r2SCAN gives an O atom (bonded to 2 In and 1 Zn; 3.13 Å from the defect) at interstitial H (charge -1; as H on metal; nearest metals Zn at 1.8 Å, In at 1.9 Å, Zn at 2.5 Å, Ga at 2.8 Å and In at 3.1 Å) in amorphous InGaZnO4 of low density (5.53 g/cm³) (remark: not checked against measurements; a learned potential made the glass; usually not the lowest form at this charge; without the cell's charged background, about 0.2 eV higher per unit of positive charge; with the core hole its sign may differ) an initial-state O 1s core-level binding energy shift relative to the O average in the defect-free film of -0.52 eV and an initial-state O 1s core-level binding energy shift relative to the same atom in the defect-free structure of -0.02 eV.